Within r2SCAN, the 121Sb Mössbauer spectrum of K3YSb2O6 (P-3m1) is found to have an isomer shift against InSb (Sb) of 0.64 mm/s, a quadrupole coupling (Sb) of 13.91 mm/s, a field gradient Vzz (Sb) of -31.7 ×10²¹ V/m² and a field gradient's asymmetry (Sb) of 0.00.
Within r2SCAN, CsSc(CO3)2 (C2/c) is found to have an energy of formation of -2.25 eV per atom.
Within r2SCAN+U, Cr2SnTeO8 (Cmmm) is found to have a field gradient Vzz (Te) of -5.65 ×10²¹ V/m² and a field gradient's asymmetry (Te) of 0.36.
Ti8RhCu3 (P4/mmm) was studied in r2SCAN, where its volume equals 15.3 Å³ per atom.
Within r2SCAN, the 189Os Mössbauer spectrum of Os2Al3 (I4/mmm) is found to have an isomer shift against a source of ¹⁸⁹Ir (Os) of 0.48 mm/s.
Within r2SCAN, La2Pd2Pt (Immm) is found to have a mean Bader basin volume (La) of 21.3 Å³, a mean Bader basin volume (Pd) of 22.8 Å³ and a mean Bader basin volume (Pt) of 26.8 Å³.
Ba2ZnSi3 (Fmmm) was studied in r2SCAN, where its volume equals 25.8 Å³ per atom.
Na3U4O12 (R-3) was studied in r2SCAN+U, where its mean Bader basin volume (Na) equals 8.6 Å³, its mean Bader basin volume (U) equals 15.4 Å³ and its mean Bader basin volume (O) equals 15.9 Å³.
MgMn5Cr(PO4)6 (P1) was studied in r2SCAN+U, where its other spins edge below the valence band top equals 0.07 eV and its other spins edge above the conduction band bottom equals 0.02 eV.
Within r2SCAN, ZnIrAsO6 (P-31c) is found to have a calculated band gap with spin-orbit coupling of 0.00 eV.
Within HSE06, CaNbO3 (P-1) is found to have a calculated least direct gap of 1.88 eV and a calculated band gap with spin-orbit coupling of 1.88 eV.
Pd4CuAg3 (I4/mmm) was studied in r2SCAN, where its absorption of a small sphere in water (400 to 700 nm) equals 22 μm²/μm³ and its absorption of a small sphere in water (700 to 1350 nm) equals 5.7 μm²/μm³.
Within HSE06, PbTiO3 (P21/m) is found to have a calculated band gap of 3.78 eV.
Within r2SCAN with spin–orbit coupling, AgScSnTe3 (Cmcm) is found to have a r2SCAN gap with the coupling of 0.00 eV.
BaCaTi2O6 (Amm2) was studied in r2SCAN, where its calculated least direct gap equals 3.25 eV.
Within r2SCAN shifted to the HSE06 gap with spin–orbit coupling, Bi2ScRhO6 (P21/c) is found to have a refractive index at long wavelengths of 2.59, an electronic permittivity of 6.73, a refractive index at 589 nm of 2.76, a birefringence at long wavelengths of 0.045, a birefringence at 589 nm of 0.068 and a Abbe number of 11.